Calculated properties

| Compound | Method | Remark | Gibbs free energy change on adsorption (harmonic) at 200 °C and 10 Pa [eV] | Gibbs free energy change on adsorption (harmonic) at 300 °C and 10 Pa [eV] | Gibbs free energy change on adsorption (harmonic) at 400 °C and 10 Pa [eV] |
|---|---|---|---|---|---|
| CO2 adsorbed on Si-terminated PtSi(011) (axes b < a < c) | r2SCAN+rVV10//rev-vdW-DF2 | the same calculation in rev-vdW-DF2 missed its lab check on binding energies | 0.44 | 0.67 | 0.91 |